Calculated properties

Compound & Symmetry & System & Functional & Remark & Result \\
\hline
hydroxylated α-Al2O3(0001), with 15.3 bridging OH per nm² & - & gain peak (mostly the O-H stretch of hydrogen-bonded OH bonded to two Al and Hf; the higher in wavenumber of 2 such) in the infrared difference spectrum (after less before, reacting groups only, field normal to the surface, 20 cm-1 line width) of the step O-H* + HfCl4 → O-HfCl3* + HCl, 1.4 nm² cell & r2SCAN+rVV10 & such values missed their lab check in r2SCAN+rVV10; the product may have lower forms & harmonic wavenumber 3401 cm-1 \\
bixbyite In2O3 & Ia-3 & C on O's site next to Ge on In's site, charge +3, C1 symmetry, local vibrational mode: the 2nd highest of 4, mainly a stretch of O-C & HSE06 at r2SCAN's lattice & its lab check passed, but had no case like this & harmonic wavenumber 1382 cm-1 \\
α-cristobalite SiO2(101) with 4.9 single silanols per nm² & - & band of the rock of CH3 bonded to N (the 2nd highest in wavenumber of 3 such; one mode per cell) at the reacting site after the step O-Hf(C5H5)(NMe2)2* → O-HfH(C5H5)(NMe2)* + MeN=CH2 (earlier: HfCp(NMe2)3 binds at O-H and loses NMe2 as HNMe2), 1.6 nm² cell & r2SCAN+rVV10 & such values missed their lab check in r2SCAN+rVV10; the product may have lower forms & harmonic wavenumber 1147 cm-1; harmonic wavenumber with D in place of H 924 cm-1 \\
clean Si(001)-2×1 & - & band of the Si-H stretch of SiH bonded to three Si (one mode per cell) at the reacting site after the step SiH4(g) → SiH3* + H* (at the two atoms of one dimer (bare Si and bare Si)), 2.4 nm² cell & rev-vdW-DF2 & the product may have lower forms & harmonic wavenumber 2077 cm-1 \\
OH-terminated 4H-SiC(0001) (one OH per surface Si atom) & - & band of the antisymmetric deformation of CH3 bonded to Si (6 modes per cell) at the reacting site after the step O-H* + SiMe3(NMe2) → O-SiMe3* + HNMe2, in-plane cell area of 1.0 nm² & rev-vdW-DF2 & an idealized termination; the product may have lower forms & harmonic wavenumber (intensity-weighted mean) 1419 cm-1 \\
baddeleyite-type HfO$_{2}$ & - & In$_\text{Hf}$-S$_\text{O}$, charge +3, at a 4-fold site of O, C1 symmetry, local vibrational mode: the highest of 2, mainly a stretch of O-S & r²SCAN & its lab check passed, but had no case like this; may lie within the host's longitudinal optical band & harmonic wavenumber 864 cm-1; harmonic wavenumber (³⁴S in place of ³²S at the defect's S) 858 cm-1; harmonic wavenumber (¹⁸O in place of ¹⁶O at an O 1.59 Å from the defect's S) 842 cm-1 \\
Ge(100)-2×1 saturated with one OH and one H per dimer (OH groups aligned on one side of the row) & - & band of the bend of OH bonded to Ge (2 modes per cell) at the reacting site after the step O-H* + MoO2Cl2 → O-MoO2Cl* + HCl, in-plane cell area of 1.3 nm² & GGA-PBEsol & the product may have lower forms & harmonic wavenumber (intensity-weighted mean) 882 cm-1 \\
β-Si3N4(0001) with 6.0 Cl and 6.0 NH per nm² & - & band of the antisymmetric Si-N stretch of NH bonded to two Si (mixed with the bend of NH bonded to two Si; motion of the slab's own bonds; 9 modes per cell), in-plane cell area of 1.5 nm² & r2SCAN+rVV10 & such values missed their lab check in r2SCAN+rVV10 & harmonic wavenumber (intensity-weighted mean) 967 cm-1 \\